Simulation summary

compound; symmetry; system; theory; result
ordered Hf₀.₅Ti₁.₅NbC₃; C2/m, monoclinic; point defect Si_C (site 2 of 2), 1/18 substitution; DFT (LDA); density of states within about 0.4 eV of the Fermi level 0.299 states/eV per atom
Zn₂Cr₃AlSe₈; R3̄m, rhombohedral; -; DFT-r2SCAN; largest spin moment on one atom 3.032 μB
Cd2Zn2Hg2S5Te; P1; -; DFT (LDA); calculated band gap 0.65 eV
Fe₄Zn₃; -; (001) film, ~10 Å thick ({100} of the parent cubic lattice), outermost Zn replaced by In; DFT-PBEsol; "mean distance to the nearest neighbour 2.499 Å; height between the outermost atoms 8.961 Å; distance from a replaced site to the nearest atom of the rest of the film 2.730 Å"